Task: estimate the r2SCAN+rVV10 result for a 6-atom Cu cluster on monolayer MoTe2 (lowest flat-lying form).
Answer: shortest Cu-Cu distance within the cluster 2.36 Å, shortest distance to a surface Te atom 2.54 Å, net Bader charge on the cluster 0.09 e, net Hirshfeld spin moment on the cluster 0.0 μB and adhesion energy against the free cluster frozen in this shape (positive if bound) 3.56 eV

Q: What does r²SCAN give for an O atom (bonded to 1 In and 2 Ga; 3.51 Å from the defect) at interstitial H (charge -1; as a hydroxyl; nearest metals Ga at 2.4 Å, Zn at 2.5 Å, Ga at 3.1 Å, Ga at 3.6 Å and Zn at 3.6 Å) in low-density a-InGaZnO4 (ρ = 5.24 g/cm³) (remark: such values missed their lab check; a learned potential made the glass; it may ionize in a larger cell; metals trap two of the electrons, and in HSE06 such forms are almost never as stable as charge +1; includes a lasting rearrangement of the glass)?
A: The quadrupole coupling C_Q of ¹⁷O is 4.68 MHz and the field-gradient asymmetry η is 0.38.

Q: What does B3LYP-D4/C-PCM give for the second intermediate in the aqueous cleavage of the Sn-O bond of Sn(OH)3-OSi(OH)3 (a cluster model of a silicate of Sn) by F⁻ (3 further explicit waters, etchant at 1 mol/L, a path on which the metal first binds the new group; at this point: with the bond whole and a new group other than water on the metal)?
A: The Sn-O distance (bond to the leaving group) is 2.325 Å, the Sn-F distance (new bond) is 2.028 Å and the angle between the new bond and the bond to the leaving group is 179 degrees.

Task: estimate the rev-vdW-DF2//r2SCAN+rVV10 result for the reaction Hf(Me2amd)* + 3 F* → Hf vacancy + HfF3(Me2amd)(g) (Me2amd = N,N'-dimethylacetamidinate) at a top Hf atom (originally bonded to 5 F and 1 O) on amorphous HfO2 with 6.7 F per nm² (1.19 nm² cell) (remark: not checked against measurements; one patch of a glass that a learned potential made; the surface is metastable, as it has a lower form).
Answer: desorption energy of the etch product 3.59 eV